## monoclinic InTiSnI$_6$ (C2)
r2SCAN+U+rVV10 results
formation energy: -0.66 eV/atom

## monoclinic MgVF$_5$ (P2$_1$/c)
r2SCAN+U results
formation energy: -3.43 eV/atom

## tetragonal La$_2$CdSi$_2$ (P4/mbm)
r²SCAN results
formation energy: -0.70 eV/atom

## monoclinic Ni$_2$IrTe$_4$ (C2/m)
r²SCAN results
formation energy: -0.18 eV/atom

## monoclinic RuSe$_2$ (C2/m)
r2SCAN+rVV10 results
formation energy: -0.41 eV/atom
lab value: RuSe2 (pyrite type, Pa-3): formation enthalpy = -161.5 kJ/mol, or -0.5579 eV/atom (298 K)

## Cs4Na2BiSb (P-6m2)
r2SCAN+rVV10 results
formation energy: -0.55 eV/atom

## cubic HfOSe (P2$_1$3)
r²SCAN results
formation energy: -2.61 eV/atom

## hexagonal Zr$_2$NiSiP (P6$_3$/mmc)
r²SCAN results
formation energy: -1.17 eV/atom

## Na2PbUO6 (R3)
r²SCAN results
formation energy: -2.23 eV/atom

## triclinic Ba$_2$As$_2$TeO$_9$ (P$\bar{1}$)
r²SCAN results
formation energy: -2.03 eV/atom

## monoclinic Fe$_6$Ga$_2$Al (C2/m)
r²SCAN results
formation energy: -0.12 eV/atom

## Hf2PdP2 (P63/mmc)
r²SCAN results
formation energy: -1.13 eV/atom

## monoclinic Au$_{13}$Ga$_5$ (Pm)
r²SCAN results
formation energy: -0.07 eV/atom

## orthorhombic Na$_2$Si$_2$O$_5$ (Pbcn)
r²SCAN results
formation energy: -2.72 eV/atom
lab value: formation enthalpy = -589.22 kcal/mol (α, 298 K, form stable above 951 K)

## MnRuPtZn (F-43m)
r²SCAN results
formation energy: -0.36 eV/atom

## tetragonal Sr$_2$Ni$_3$ZnGe$_4$ (P$\bar{4}$m2)
r²SCAN results
formation energy: -0.46 eV/atom